Computed values

At the EV93 level, AuCl₃K₄ (Pm3̄m) shows a calculated band gap of 4.09 eV.

According to SCAN, Ba₄MgTe₅ (R3̄m) has a calculated band gap of 1.79 eV.

At the HSE level, Ag₂At₆AuLi₃ (P31m) shows a calculated band gap of 1.79 eV.

According to HSE03, C₄Hf₃Zr (Cmmm) has a calculated band gap of 0.00 eV.

At the r²SCAN level, Cu₅Ge (Cmmm) shows a calculated band gap of 0.00 eV.

According to HISS, ZrCo2In (Immm) has a calculated band gap of 0.00 eV.

According to HSE, Mg₂Mn₅Se₂Te₅ (R3m) (remark: not the ground state) has a calculated band gap of 1.36 eV.

According to AM05, F₇LuNaY (Amm2) has a calculated band gap of 5.83 eV.

At the HISS level, GaBr2I (P63/mmc) (-0.5% biaxial strain in the (11-20) plane) shows a calculated band gap of 2.13 eV.

At the HSE level, AsBInP (Pmm2) (remark: doubtful) shows a calculated band gap of 0.39 eV.

At the r2SCAN+D4 level, Al₂Mg₆N (Fm3̄m) shows a calculated band gap of 0.00 eV.

At the HSE level, GeLi₄Pd₄ (I4/mmm) shows a calculated band gap of 0.00 eV.

According to r²SCAN, Pb3SeTe2 (Immm) has a calculated band gap of 0.85 eV.

According to HSE, In₂PSb (I4̄2d) has a calculated band gap of 0.69 eV.

At the HSE level, AlGaN₂ (P4/mmm) (biaxially strained by -1% in the (100) plane) shows a calculated band gap of 2.67 eV.

According to HSE, Al₃In₂N₅ (R3̄m) has a calculated band gap of 3.59 eV.

At the HSE level, O₄SiSn (I4̄) (biaxially strained by +1.5% in the (001) plane) shows a calculated band gap of 5.24 eV.

At the HSE level, HgSSe₂Zn₂ (P3m1) shows a calculated band gap of 1.02 eV.

As measured, unstrained AlNi (CsCl structure, Pm-3m) has a band gap of 0 eV (metallic, no gap). At the GGA-PBEsol level, B2 AlNi (Pm3̄m) (uniaxial strain ε = +2% along [110]) shows a calculated band gap of 0.00 eV.

According to HSE, LiScC (F-43m) (-2% uniaxial strain along [111]) has a calculated band gap of 1.67 eV.

According to HSE, NbMoPt6Zn4 (I4/mmm) has a calculated band gap of 0.00 eV.

At the HSE level, Hf2V3NbN6 (P-6m2) shows a calculated band gap of 0.00 eV.

At the MS0 level, AsCa₄F₂P (Pmm2) shows a calculated band gap of 1.46 eV.

According to HSE, Br₆CaCs₂Mn (P3̄m1) has a calculated band gap of 4.53 eV.

According to r²SCAN, Cu2In2SO3 (Cm) has a calculated band gap of 0.48 eV.

According to HSE, LuMoO4Br (P-1) has a calculated band gap of 3.14 eV.

At the HSE level, GeLaPPd (P4/nmm) shows a calculated band gap of 0.00 eV.

At the HSE level, Cu₆GaGe (P6̄m2) (with the lattice vectors of Cu₆SnGe) shows a calculated band gap of 0.00 eV.

At the HSE level, AlIn₂N₄Sc (Amm2) shows a calculated band gap of 2.33 eV.

According to HISS, ZnSiN2 (I-42d) (-1% biaxial strain in the (110) plane) has a calculated band gap of 5.27 eV.

At the GW (G0W0 from r2SCAN) level, ZnPbF6 (R-3) (+2% uniaxial strain along [1-100]) shows a calculated band gap of 5.10 eV.

According to r2SCAN-L, VW2B2 (P4/mbm) has a calculated band gap of 0.00 eV.